r2SCAN gives monoclinic Nb₂OF₈ (space group P2/c) a formation energy of -3.27 eV/atom.